Calculated properties

| Compound | Symmetry | System | Functional | Remark | Result |
|---|---|---|---|---|---|
| rutile TiO2 | P42/mnm | Al on Ti's site next to Mg on Ti's site, charge 0, spin 1/2, about C1 symmetry | DD-PBE0 on HSE06 geometries | a lower, rearranged state exists | total net spin on aluminum atoms 0.00 electrons; total net spin on magnesium atoms 0.01 electrons; total net spin on oxygen atoms 1.01 electrons; total net spin on titanium atoms -0.02 electrons |
| hafnon (hafnium silicate) | - | Zn-for-Hf substitution (Zn_Hf), charge -1, spin 1/2, about Cs symmetry, nucleus: O with 1 Si at 1.62 Å, 1 Hf at 2.16 Å and 1 Zn at 2.16 Å, 2.59 Å from the atom with the most spin | DD-PBE0 on HSE06 geometries | this charge is never the stable one | isotropic ¹⁷O hyperfine constant A_iso -11.6 MHz; ¹⁷O anisotropic HFCC A_aniso (A∥ = A_iso + 2A_aniso) -3.65 MHz; nuclear quadrupole coupling constant of ¹⁷O 3.51 MHz; Voronoi spin population of the atom 0.019 electrons |
| interstitial hydrogen near the interface between HfO₂ and Ge(001) | - | 0.2 Å into the amorphous HfO2 from interface 1, the upper (001) face of Ge against HfO2, bonded to 1 O at charge +1, bonded to 1 O at charge -1 | HSE | one site in one model; one charge is only metastable; includes a wider rearrangement of the stack; the H stays a proton, with its electrons on the stack's own atoms; not converged with the cell's size; this method missed its lab check | +1/-1 CTL referenced to the VBM of amorphous HfO₂ 2.58 eV; E_CBM(a-HfO₂) − ε(+1/-1) 2.98 eV |
| wurtzite aluminum nitride | - | vacancy–Be complex (V_N–Be_Al), net magnetization 0 μB (q = +2), 1 μB (q = +1) | DD-r2SCAN | - | ε(1+/2+) − Ev 2.05 eV; Ec − ε(1+/2+) 4.60 eV |
| Ag at the symmetric Σ5 (310)[001] tilt GB in Mo (bcc) | - | on Mo sites, solute coverage 1.27 atoms/nm² | PBEsol + Landauer transport | the same calculation in r2SCAN missed its lab check on pure metals' clean boundaries; may not be converged | additional specific resistance due to the solute 0.18 fΩ m²; Sharvin-corrected specific resistance 0.818 fΩ m²; average electron reflection coefficient 50.9 %; G/A (Landauer) 0.6220 ×10¹⁵ S/m² |
| MoBr₄* → MoBr₃* + Br* on H-precovered, Si-terminated tetragonal MoSi₂(112) (7.3 H/nm²) | - | in-plane cell area 1.24 nm² | harmonic transition-state theory on RPBE//rev-vdW-DF2 | the surface itself rearranges; the layer rearranges into a higher form than its reference, and a lower one may exist; may be too fast, as any rise to the separated fragments isn't counted | log10 of the forward rate coefficient in s⁻¹ at 200 °C 12.5; log10 of the forward rate coefficient in s⁻¹ at 300 °C 12.5; log10 of the forward rate coefficient in s⁻¹ at 400 °C 12.5; log10 of the reactive uptake coefficient at 300 °C, excluding site blocking by the layer -7.0 |
| F adsorbed on clean Si(111)-2×2 (adatom and rest-atom structure), 7.8 atoms/nm² | - | surface area of 1.53 nm² per cell | RPBE//r2SCAN+rVV10 | a rebuilt layer, which a real surface needn't reach; r2SCAN+rVV10 missed its lab check on level shifts | change in vacuum level on surface modification, aligned to the potential in the slab interior 1.16 eV |
| alpha-cristobalite SiO₂ (101) surface carrying 4.9 × 10¹⁴ single silanols/cm² | - | those unreacted O-H bonds that were held in place (2 per cell) around the step Ge-O-H* + HfCl4 → Ge-O-HfCl3* + HCl (earlier: GeCl4 binds at O-H and loses Cl as HCl, then H2O replaces the grafted group's Cl with OH, releasing HCl (three times)), in-plane cell area of 1.6 nm² | finite-field PBEsol | not checked against measurements; each bond is taken as a local mode | ΣI_IR of their stretches (before the step, E ∥ surface normal) 22 km/mol |
| gallium antimonide (GaSb) | F4̄3m | under [110] uniaxial tensile stress | r²SCAN | - | transverse strain ε⊥ orthogonal to [001] and the load under an applied tensile strain of 1% 0.0 %; transverse strain ε⊥ orthogonal to [001] and the load under an applied tensile strain of 2.5% 0.0 %; transverse strain ε⊥ orthogonal to [001] and the load under an applied tensile strain of 5% -0.1 %; transverse strain ε⊥ orthogonal to [001] and the load under an applied tensile strain of 7.5% -0.1 %; transverse strain ε⊥ orthogonal to [001] and the load under an applied tensile strain of 10% 0.0 %; transverse strain ε⊥ orthogonal to [001] and the load under an applied tensile strain of 12.5% 0.0 % |
| Si–Si bond cleavage in the silicon cluster model SiH₃-SiH₃ by HF₂⁻ in aqueous solution | - | 2 extra explicit H2O, [etchant] = 1 M, associative pathway | r2SCAN-D4/SMD//B3LYP-D4 | this method missed its lab check | Gibbs free energy of association of the separated reactants into the reactant complex at 25 °C 28.6 kJ mol⁻¹; activation free energy from the separated reactants to the first transition state (Si–F bond formation) at 25 °C 67.9 kJ mol⁻¹; relative free energy ΔG of the adduct IM1 at 25 °C (separated reactants taken as zero) 62.9 kJ mol⁻¹; Gibbs free energy of the second intermediate (bond cleaved, new group on the central atom) relative to the separated reactants at 25 °C 96.3 kJ mol⁻¹; TS3 free energy relative to infinitely separated reactants (Si–F bond-forming step with 3 H transfers, T = 25 °C) 95.2 kJ mol⁻¹; Gibbs free energy of the product complex relative to the separated reactants at 25 °C -67.2 kJ mol⁻¹ |
| reaction Co(tmeda)Cl* → Co(tmeda)* + Cl* on Co/Si-terminated CoSi2(110) | - | tmeda: tetramethylethylenediamine | RPBE//rev-vdW-DF2 | this method puts whole depositions too far uphill | reaction energy E_rxn, non-interacting separate adsorbates -0.44 eV |
| Ru(Me-amd)2(CO)2 adsorbed on Ru(10-15) precovered with 5.9 O per nm² | - | 1.69 nm² cell, Me-amd: N,N'-dimethylacetamidinate | optB88-vdW//rev-vdW-DF2 | the same calculation in rev-vdW-DF2 missed its lab check on clean surfaces; the layer rearranges into a higher form than its reference, and a lower one may exist; an adsorbed state may be short-lived; the search may have missed a lower arrangement of the layer; it binds differently on the clean surface | coverage-induced change in adsorption energy from the clean surface (positive if weaker) 1.61 eV |
| copper (Cu) | Fm3̄m | cleavage fracture on a (111) plane decorated with Sn_Cu substitutional defects, Sn areal density 18.09 nm⁻², i.e. 1 per 2D primitive cell, uncharged cell, interlayer spacing 2.06 Å at the cut | r2SCAN+rVV10 on r2SCAN geometries | not checked against measurements | ideal work of separation to form two relaxed surfaces 1.80 J/m² |
| indium arsenide (InAs) | F4̄3m | (1 1 1) slab, relaxed 1×1 slab with In and As terminations, thickness 21.2 Å, interlayer spacing at the cut 2.65 Å, In-terminated side, As at a depth of 0.85 Å from the outermost atom | r²SCAN | may depend on the slab's thickness | outward relaxation relative to the bulk-terminated position 0.05 Å; lateral displacement relative to the bulk-terminated position 0.00 Å; Bader effective charge Q -0.80 e; minimum As-In distance 2.635 Å; magnetic moment on the atom 0.08 μ_B |
| aqueous cleavage of the Si-O bond of Si(CH₂OH)(OH)₂-OSiH₃ (a cluster model of a low-k film or a silane's monolayer) by water | - | 3 additional explicit water molecules, pure water, associative mechanism | ωB97M-V/SMD//B3LYP-D4 | this method missed its lab check | electronic energy of the reactant complex relative to the isolated reactants -44.9 kJ mol⁻¹; ΔE_elec of TS1 (Si–O formation, 2 H transfers) vs. separated reactants 16.2 kJ mol⁻¹; Eel(adduct intermediate) − Eel(separated reactants) 10.1 kJ mol⁻¹; relative electronic energy of transition state 2 (Si-O scission and H transfer, separated reactants as zero) 19.3 kJ mol⁻¹; ΔEel(separated reactants → product complex) -29.9 kJ mol⁻¹ |
| HZO (HfZrO₄) | Pc | H–Ta complex (Hᵢ–Ta_Hf), total magnetic moment 0 μB for q = 0 and 1 μB for q = -1, metastable configuration at q = -1 | r²SCAN | - | mass-weighted atomic displacement between the relaxed 0 and -1 charge states 1.47 amu^½ Å; largest single-atom relaxation between charge states 0 and -1 0.10 Å |
| CCCH₂CH₂CH(C)O/Ir(100) adsorption system | - | - | rev-vdW-DF2 | - | nearest-neighbour C_ads–Ir_surf distance 2.00 Å; nearest-neighbour O_ads–Ir_surf distance 2.00 Å; maximum C–C bond distance in the adsorbate 1.55 Å; intra-adsorbate C–O bond length 1.44 Å |
| MgZn3Se4 | P-43m | Rh on Zn's site, an ordered alloy | HSE | - | max. stable charge state q 1 e; minimum stable charge q_min -1 e |
| transition state of the gas-phase ligand exchange Rh(Me-amd)(CO)2 + Al(CH3)3 → Rh(CH3)(CO)2 + Al(Me-amd)(CH3)2 | - | singlet path, step 1 of 2; Me-amd: N,N'-dimethylacetamidinate | ωB97X-D3(BJ) | - | imaginary-mode wavenumber (magnitude) 102 cm-1; Hirshfeld charge of the first reactant fragment 0.25 e |
| wurtzite gallium nitride | P6₃mc | Os-for-Ga substitution (Os_Ga), charge 0, spin 1/2, about Cs symmetry, nucleus: Ga with 4 N at 1.95 to 1.96 Å, 3.19 Å from the atom with the most spin, mean of 2 alike | r2SCAN on HSE06 geometries | the isotropic part lacks core polarization; in a test radical the isotropic part was over 25% off the all-electron value | A_iso(⁶⁹Ga) 8.26 MHz; b(⁶⁹Ga) (axial hf term, A∥ = a + 2b) -0.40 MHz |
| IGZO (InGaZnO₄) | P2/m | W-for-Ga substitution (W_Ga), Ga and Zn ordered in rows, charge +2, spin 1/2, about Cs symmetry, nucleus: W with 5 O at 1.84 to 2.11 Å, part of the defect and with the most spin | r2SCAN on HSE06 geometries | transition-metal guests' couplings missed their lab check; sensitive to the k-mesh; the orbital term is left out, and may be large; the isotropic part lacks core polarization; in a test radical the isotropic part was over 25% off the all-electron value | anisotropic ¹⁸³W hyperfine coupling constant b (A∥ = a + 2b) -27.8 MHz |
| (110) CuCl surface | - | reaction CuH* → Cu vacancy + CuH(g) at a top Cu atom (originally bonded to 3 Cl), surface area of 1.60 nm² per cell | ωB97M-V//r2SCAN+rVV10 | not checked against measurements; the whole slab distorted, so it may not be the real surface | etch product desorption energy 3.33 eV |
| the reaction CH3CH(CH3)NH2* → CH3CH(CH2)NH2* + H* on Al-terminated NiAl(100) | - | - | rev-vdW-DF2 | not checked against measurements | reaction energy E_rxn, non-interacting separate adsorbates -0.78 eV |
| gaseous Pd(PMe3) | - | name: (trimethylphosphine)palladium | G0W0@ωB97X-D3(BJ)//ωB97X-D3(BJ) | not checked against measurements | IE of occupied level 1, numbered from the top with degenerate levels merged 6.7 eV; IE of occupied level 2, numbered from the top with degenerate levels merged 7.5 eV; IE of occupied level 3, numbered from the top with degenerate levels merged 7.9 eV; IE of occupied level 4, numbered from the top with degenerate levels merged 10.6 eV; IE of occupied level 5, numbered from the top with degenerate levels merged 11.8 eV; IE of occupied level 6, numbered from the top with degenerate levels merged 13.6 eV |